Computed values

At the PBEsol at r²SCAN's lattice level, the (N_O–Ti_Zr) defect complex in monoclinic ZrO2 (space group P21/c) (charge +4, at a 3-fold site of O, C1 symmetry, local vibrational mode: the 2nd highest of 2, an asymmetric O-N-O stretch) (remark: its lab check passed, but had no case like this) shows a ν_harm of 918 cm-1.
At the GGA-PBEsol level, atomic Cl_ads on the (111) face of Rh (space group Fm-3m) (Cl in an hcp site at the close-packed B-type step (triangular microfacet) of unreconstructed vicinal (332), coordinated to 1 step-edge Rh and 2 terrace Rh, terrace width 12.3 Å, one Cl per 8.0 Å of step) (remark: not checked against measurements; on a coarse k-mesh; may be a saddle) shows an energy relative to the most stable step site of 0.26 eV.
According to optB88-vdW//rev-vdW-DF2, atomic Si adsorbed on Al/Cu-terminated η2-CuAl(001) (axes b < c < a) (remark: the same calculation in rev-vdW-DF2 missed its lab check) has a formation energy referenced to gas-phase SiH4 and H2 of -0.40 eV.
According to r²SCAN with half a core hole, an O atom (of a hydroxyl; neighbours Ga at 1.88 Å (which has 4 O), Ga at 1.89 Å (5 O); H at 1.043 Å; 1.04 Å from the defect) at interstitial H (charge +1; as a hydroxyl; nearest metals Ga at 2.3 Å, Ga at 2.6 Å, Ga at 2.8 Å, Ga at 2.8 Å and Ga at 2.8 Å) in indium gallium oxide (amorphous, 1 In per 5 Ga) (remark: such values missed their lab check; a learned potential made the glass) has an O K-edge absorption onset shift relative to the same atom without the defect of 2.11 eV and a shift of the intensity-weighted mean energy of the O K-edge absorption vs. the same atom with the defect absent of 1.51 eV.
At the HSE06 on r²SCAN geometries level, C dopant replacing Si at the Frank partial bounding an intrinsic stacking fault in Si (space group Fd-3m) (Burgers vector 1/3⟨111⟩, line along ⟨110⟩, fault plane (111), core structure: 5/7 ring, with every atom fourfold, one defect per 15.4 Å of line) (remark: not checked against measurements) shows a most stable charge state at the dislocation core with the Fermi level at mid-gap of 0.00 e and a lowest-formation-energy charge state in the bulk crystal, E_F at midgap of 0.00 e.
At the optB86b-vdW on r²SCAN geometries level, the Mo_Ni defect in Ni2Si (space group Pnma) (lowest-energy inequivalent site) (remark: not checked against measurements) shows a solution energy of Mo relative to bulk Mo and bulk Ni of 0.93 eV.
At the r²SCAN ΔSCF on r²SCAN+rVV10 geometries level, a Si atom (in Cl5Si2; bonded to 2 Cl and Si, and to As of the surface) of reacted Si2Cl6 (split into Cl5Si2 (on As) and Cl (on Ga)) on pristine In0.5Ga0.5As(110) (surface coverage 0.69 nm⁻²) (remark: its lab check passed, but had no case like this; the alloy is an ordered stand-in; other products may be lower) shows a Si 2p3/2 BE (vs. E_vac of the adsorbate-free surface, one-point calibration to experiment) of 106.89 eV.
According to DD-PBE0 on HSE06 geometries, Al on Hf's site next to Ta on Hf's site in monoclinic HfO2 (space group P21/c) (charge -1, spin 1/2, about C1 symmetry, nucleus: Hf with 7 O at 2.04 to 2.27 Å, 3.45 Å from the atom with the most spin) (remark: hardly checked against measurements for such a metal; the isotropic part lacks core polarization) has an A_iso(¹⁷⁷Hf) of 7.44 MHz and a dipolar ¹⁷⁷Hf hyperfine coupling constant T (A∥ = a_iso + 2T) of 0.27 MHz.
According to rev-vdW-DF2, the band of the Si-N stretch of NH2 bonded to Si (mixed with the motion of the slab's own bonds; 7 modes per cell) at the reacting site before the step N-H* + HfCl4 → N-HfCl3* + HCl on α-cristobalite SiO2(101) with 4.9 NH2 per nm² (1.6 nm² cell) (remark: such values missed their lab check in r2SCAN+rVV10; one of several forms of this termination) has an intensity-weighted band centre (harmonic) of 873 cm-1.
At the r²SCAN ΔSCF on r²SCAN+rVV10 geometries level, a Si atom (in H3OSi; bonded to 2 H and O, and to 3 Cu of the surface) of reacted SiH3(OH) (split into H3OSi (on Cu) and H (on Cu)) on bare Cu(111) (coverage 1.14 per nm²) (remark: not checked against measurements; other products may be lower) shows a ΔBE(Si 2p3/2) vs. Si bonded to 3 H and O in SiH3(OH)(g) (adsorbate-free surface work function added) of -2.67 eV, an initial-state part of the Si 2p3/2 shift (relative to Si bonded to 3 H and O in gaseous SiH3(OH), after adding the adsorbate-free surface's work function) of 0.94 eV and a final-state (screening) part of the Si 2p3/2 shift (relative to Si bonded to 3 H and O in gaseous SiH3(OH), after adding the adsorbate-free surface's work function) of -3.61 eV.
According to ωB97M-V//r²SCAN+rVV10, the reaction Ba* + 2 F* + C2H6(g) → Ba vacancy + BaF(C2H5)(g) + HF(g) at a top Ba atom (originally bonded to 7 F) on BaF2(111) (surface area of 1.48 nm² per cell) (remark: r2SCAN+rVV10 missed its lab check on which materials etch) has an overall reaction energy per removed atom of 9.11 eV.
At the r²SCAN+rVV10 with HSE06 band edges level, the K_Mo defect in 2H-MoTe2 (space group P63/mmc) (remark: a further charge may be stable) shows a q_max (stable charge states) of 1 e and a minimum stable charge state of -2 e.